compound & system & method & remark & log10 of the ratio of the uptake rate on Ru(0001) to that on SiO$_{2}$ at 150 °C & log10 of the ratio of the uptake rate on Ru(0001) to that on SiO$_{2}$ at 250 °C \\
\hline
bare Ru(0001) versus amorphous SiO2 with 4.1 OH per nm² & initial uptake of dicarbonyl(cyclopentadienyl)(ethyl)ruthenium after the inhibitor (dimethylamino)trimethylsilane (100 Pa; a full layer wherever it stays), precursor at 10 Pa & transition-state theory on optB88-vdW//r2SCAN+rVV10 (no better than guessing on published processes) & r2SCAN+rVV10 missed its lab check on sticking probabilities; first steps on ideal surfaces, not a film's selectivity; one patch of a glass that a learned potential made; the slab has a lower form; this approach missed its lab check on selectivity; uptake on Ru(0001) is rough; uptake on SiO2 may be too high & 30.2 & 24.4 \\